Calculated properties

## O3ScTi(01-12) surface (R-3, No. 148)
r2SCAN+U results
energy change upon H2O adsorption on a metal or metalloid ion: -1.28 eV
energy change upon CO adsorption on a metal or metalloid ion: -0.92 eV
ΔΔE_ads(CO − H2O) at a metal/metalloid ion site: 0.36 eV

## GdCuO3 (R-3c)
HSE06 results
cell volume per atom: 10.8 Å³/atom

## CsIr4Pr3Ru4Si6Sn2 (P-4m2, No. 115)
r2SCAN results
K0: 79 GPa

## NaCuHgHfO4 (P2/c)
HSE06 results
theoretical minimum direct band gap: 3.22 eV
volumetric mass density: 7.31 g/cc
E_compound − E_competing phases: 36 meV atom⁻¹

## ScAsS (Pnma)
r2SCANh results
theoretical bandgap: 0.55 eV

## Ag11AlAs3GdSe16 (Pm, No. 6)
HSE06 results
theoretical bandgap: 0.83 eV

## HO4PSr (P2_12_12_1, No. 19)
HSE06 results
E_form: -2.48 eV/atom
lab value: HO4PSr (phase not stated): formation enthalpy = -1821.7 kJ/mol (298 K)

## MnNi3 (P6_3/mmc, No. 194)
r2SCAN results
K0: 184 GPa

## InN3Th2 (P3m1, No. 156)
r2SCAN results
E_form: -1.20 eV/atom

## GeScSe (P4/nmm, No. 129)
r2SCAN results
shear modulus: 49 GPa
elastic modulus: 124 GPa

## YHf2ZrN4 (P63/mmc), (10-10) surface
r2SCAN results
workfunction: 2.51 eV

## GeNbZr (P4/nmm, No. 129)
r2SCAN results
E_form: -0.77 eV/atom

## In2MgSe4 (I-4, No. 82)
r2SCAN+rVV10 results
K0: 33 GPa

## AgAlS4TeZn3 (P1, No. 1)
derived from HSE06, and from the study of doping limits (r2SCAN, against HSE06's band edges) results
width of the Fermi-level window between the doping limits: 0.81 eV

## NaGdCl4 (P-1)
HSE06 results
theoretical minimum direct band gap: 5.72 eV

## ordered In3AsSe2.5S0.5 (P1, No. 1)
r2SCAN+rVV10 results
volumetric mass density: 5.17 g/cc
E_compound − E_competing phases: 22 meV atom⁻¹
atomization energy per atom: 3.33 eV/atom